Computed values

Formula & Symmetry & Functional & Result \\
\hline
P21/c clinopyroxene LiScSi2O6 & - & r²SCAN & conduction-band effective mass at 5° from the normal to the (001) plane 2.7 m0; electron effective mass in a direction tilted 5 degrees from the a axis 8.6 m0; electron mass parallel to the b-axis 8.7 m0 \\
Sr2IrPd3Sn4 & P-4m2 & r²SCAN & g(EF) 0.51 per eV per atom \\
Zn3(AsO4)2·8H2O & C2/m & r2SCAN+rVV10 & E_form -1.26 eV per atom \\
LiCe2Ag3S6 & #12 & r2SCAN shifted to the HSE06 gap & refractive index in the long-wavelength limit 3.13; ε_inf 9.79; optical constant n at 589 nm 3.35; birefringence in the long-wavelength limit 0.314; birefringence at 589 nm 0.618; absorption threshold for vertical transitions at α = 1 μm⁻¹ 1.39 eV \\